- Cu$_2$HgSiSeTe$_3$(010) (Cm, No. 8), 8.5 Å thick: r2SCAN+SOC (remark: doubtful: the cells may differ in a second way, such as a distortion that only some of them made, so their differences needn't come from the stated change) IP 5.36 eV
- TiV$_2$Ir (F-43m, No. 216): PET-OMat-S (machine-learned potential) ΔH$_f$ -0.49 eV atom⁻¹
- MnCoPd$_3$Ni$_3$ (P4mm, No. 99), Zn dopant on a Ni site (next to 2 Co, 2 Mn, 6 Ni and 2 Pd), substitution level 1/12: r²SCAN unit cell dimension a 3.748 Å, unit-cell edge length c 7.339 Å, average bond length at the dopant site (12 nearest neighbors) 2.602 Å, atomic volume change ΔΩ/Ω$_0$ 0.670 %
- Ti2Sn3Se10 (C2/m), sheet, 1 layer: LDA workfunction 6.09 eV
- Au$_8$CdInSb$_6$ (Immm, No. 71): PET-OMat-S (machine-learned potential) G$_H$ 14.71 GPa, Young's modulus (Voigt–Reuss–Hill average) 41.21 GPa, maximum phonon frequency at Γ (simulation cell) 125.1 cm-1, formation energy referenced to the Cmmm phases of Au$_4$InSb$_3$ and Au$_4$CdSb$_3$ -0.501 meV/atom, polycrystalline Poisson's ratio ν (Hill average) 0.401, longitudinal sound speed in the polycrystalline material 2.832 km s⁻¹
- NbPb$_2$ (Fddd, No. 70): r²SCAN density of electronic states g(E) within roughly 0.4 eV on either side of the Fermi level 0.538 states/eV per atom, G$_H$ 42.12 GPa, Young's modulus (Voigt–Reuss–Hill average) 109.2 GPa, polycrystalline Poisson's ratio ν (Hill average) 0.296, longitudinal sound speed in the polycrystalline material 3.552 km s⁻¹, transverse sound velocity v$_t$ of the polycrystalline aggregate 1.910 km s⁻¹
- CaYZn$_4$ (Immm, No. 71), neutral native Y interstitial, 24-atom host supercell, chemical potentials taken from the elemental phases: MACE-MPA-0 (machine-learned potential) defect formation enthalpy ΔH$_f$ 2.03 eV
- Mg5Al9 (R-3m), Si substituting for Al (site 1 of 3), 1 in 36: HSE06 density of electronic states g(E) within roughly 0.4 eV on either side of the Fermi level 0.363 states/eV per atom
- IrRhZnAl (F-43m, No. 216), Ag dopant on a Rh site, substitution level 1/8: PET-OMat-S (machine-learned potential) ΔE$_{sub}$ 1.22 eV
- Co2TlSe2 (I4/mmm), (101) surface, 7.3 Å film: BEEF-vdW workfunction 4.33 eV
- Ga$_8$Sn(100) (I4/mmm, No. 139), 8.7 Å thick: r²SCAN density of electronic states g(E) within roughly 0.2 eV on either side of the Fermi level 0.351 states/eV per atom
- Mo2ReS9TeW2 (#8): r²SCAN (remark: doubtful: it includes the strain energy of another functional's geometry) ΔH$_f$ -0.75 eV atom⁻¹
- Bi3SbV4O16 (P2): HSE06 (remark: doubtful: the cell and its end members may not have kept one structure) formation energy referenced to the Pbcn phases of BiVO$_4$ and SbVO$_4$ 1.444 meV/atom
- WMo$_2$S$_4$Te$_2$ (Cm, No. 8), nanosheet, 2-layer stack: r2SCAN+rVV10 electron affinity 3.88 eV
- TiTa3Nb2Ge3 (R3): PBEsol ΔH$_f$ -0.02 eV atom⁻¹
- ScMoO2 (R-3m), (11-20) surface, 7.6 Å film: PBEsol theoretical E$_g$ 0.00 eV
- MgZn$_3$Se$_3$Te(11-20) (P3m1, No. 156), 6.2 Å thick: r²SCAN electron affinity 3.23 eV
- Si$_2$C (I-4m2, No. 119), Bi dopant on a Si site (next to 4 C), substitution level 1/20: r²SCAN unit cell dimension a 3.362 Å, unit-cell edge length c 14.51 Å, average bond length at the dopant site (4 nearest neighbors) 2.367 Å, atomic volume change ΔΩ/Ω$_0$ 4.843 %
- NiSe (P-3m1): rVV10 ΔH$_f$ -0.22 eV atom⁻¹; vs lab value: NiSe (phase not stated): formation enthalpy = -74.893 kJ/mol
- Y$_3$Ag$_2$In(101) (P4/mmm, No. 123), 3.4 Å thick: HSE06 (remark: doubtful: it includes the strain energy of another functional's geometry) surface energy γ 1.21 J/m2
- SnSb$_4$Se$_7$ (P2$_1$/m, No. 11), In dopant on a Sn site, substitution level 1/4: rVV10 ΔE$_{sub}$ 0.49 eV
- Y$_3$Ni$_2$Si$_2$(010) (Immm, No. 71), 10.1 Å thick: HSE06 theoretical E$_g$ 0.00 eV
- B20 PdAl: r²SCAN atomic volume 14.4 Å^3/atom
- CsAgCl2 (P4/nmm), (100) surface, 7.4 Å film: LDA electron affinity 2.84 eV
- Ga$_7$P$_4$AsSb$_2$ (Cm, No. 8), neutral interstitial Li atom, 28-atom host supercell, chemical potentials taken from the elemental phases: MS0 (remark: doubtful: it includes the strain energy of another functional's geometry) defect formation enthalpy ΔH$_f$ 0.59 eV
- GaAlBAs$_3$(100) (Imm2, No. 44), 7.5 Å thick: vdW-DF3-opt2 (remark: doubtful: it includes the strain energy of another functional's geometry) surface energy γ 0.82 J/m2
- 2H-ScCuO$_2$ (P6$_3$/mmc, No. 194), Ca dopant on a Sc site, substitution level 1/8: SevenNet-l3i5 (machine-learned potential) ΔE$_{sub}$ 2.06 eV
- RuPd5GeSi2 (Amm2), neutral Ge-on-Pd antisite (site 3 of 3), 36-atom cell, from the pure elements: SCAN (remark: doubtful: it includes the strain energy of another functional's geometry) defect formation enthalpy ΔH$_f$ 0.35 eV
- TaNbIn(100) (I4mm, No. 107), 5.2 Å thick: r2SCAN+rVV10+SOC density of electronic states g(E) within roughly 0.2 eV on either side of the Fermi level 0.897 states/eV per atom
- Zr$_4$AlC$_2$Sb (P-6m2, No. 187), neutral C monovacancy, supercell of 32 atoms: r²SCAN density of electronic states g(E) within roughly 0.4 eV on either side of the Fermi level 0.451 states/eV per atom
- LaZn$_2$GaGe (P4/nmm, No. 129), neutral Ga monovacancy, supercell of 40 atoms: optB86b-vdW density of electronic states g(E) within roughly 0.4 eV on either side of the Fermi level 0.294 states/eV per atom
- kotulskite (PdTe) (P6$_3$/mmc, No. 194), Si dopant on a Pd site, substitution level 1/16: SevenNet-0 (machine-learned potential) ΔE$_{sub}$ 0.74 eV